First-principles data

Compound	Symmetry	System	Functional	Remark	Result
CrMoO₃	R3c	start: HSE06	spin-polarised G₀W₀@HSE06	-	margin from the conduction edge up to the lowest empty d level by G0W0 from HSE06 0.00 eV
TeSeO4	Ima2	-	r²SCANh	-	calculated band gap 4.17 eV
Mn₂Co₄Ga	R-3m	-	DFT (r2SCAN)	-	net magnetic moment 1.60 μB/atom
ZnScNb2N5	P4/mmm	-	DFT (r2SCAN)	-	net magnetic moment 0.00 μB/atom
Mo₃Cr	Pm-3n	-	DFT (r2SCAN)	-	net magnetic moment 0.00 μB/atom
NaCa₃Mn₈Si₈	P4/mmm	-	DFT (r2SCAN)	-	formation energy -0.40 eV/atom
Ca₃P₂ (tricalcium diphosphide)	P-3m1	-	DFT (r2SCAN)	-	net magnetic moment 0.00 μB/atom
BaLa₃As₃S	P4/nmm	-	DFT (r2SCAN)	-	density 5.51 g/cm³; energy above competing phases 20 meV/atom; cohesive energy 5.14 eV/atom
AgMn₂AlTe₄ (110) surface	I-42m	-	r²SCAN+rVV10	-	surface energy 0.48 J/m2
Cu₂VS₂	P6₃/mmc	-	r²SCAN+rVV10	-	formation energy -0.45 eV/atom
Ag₂AlO(BO₃)	P2₁	-	DFT (r2SCAN)	-	volume 13.4 Å³/atom
Cu₃HfO₅	P-1	-	DFT (r2SCAN)	-	formation energy -1.70 eV/atom
FeCr₂TiTe₆	P-31m	-	DFT (r2SCAN)	-	formation energy -0.46 eV/atom
Ti3Mn3Ge2Si	P-62m	-	DFT (r2SCAN)	-	density 5.99 g/cm³; cohesive energy 4.64 eV/atom; states at Fermi level 0.42 per eV per atom
HgSc₅Cr₅F₃₀	Amm2	-	r²SCAN+U	-	formation energy -3.53 eV/atom
NbMoO₂	Pm	-	DFT (r2SCAN)	the magnetic order is undecided	largest atomic moment 0.49 μB; magnetisation 0.16 T; size of the spin polarisation at Fermi level 21 %; lead of parallel spins over the best other order 7 meV per magnetic atom
BaIn	Cmcm	-	DFT-PBEsol	-	density 5.49 g/cm³; energy above competing phases 58 meV/atom; states at Fermi level 0.76 per eV per atom
Li₂NbN₂F	P-3m1	-	hybrid DFT (HSE06)	-	formation energy -1.66 eV/atom
TiSn₃Sb₅	Pmmm	-	DFT (r2SCAN)	-	net magnetic moment 0.00 μB/atom
Co₃NiCu₆	R-3m	-	DFT (r2SCAN)	-	density 9.20 g/cm³; energy above competing phases 19 meV/atom; cohesive energy 4.21 eV/atom; states at Fermi level 0.53 per eV per atom
Cr₄S₅	Cmcm	-	DFT (r2SCAN)	-	formation energy -0.94 eV/atom
Fe₃Ga₄Al₃	Im-3m	-	DFT (r2SCAN)	-	net magnetic moment 0.16 μB/atom
Li₂CuVO₄	Imma	-	r²SCAN+U	-	calculated band gap with all the Li removed 0.45 eV
TiCu₃Au₂	Cmce	-	DFT (r2SCAN)	-	density 12.36 g/cm³; energy above competing phases 38 meV/atom; cohesive energy 4.08 eV/atom; states at Fermi level 0.22 per eV per atom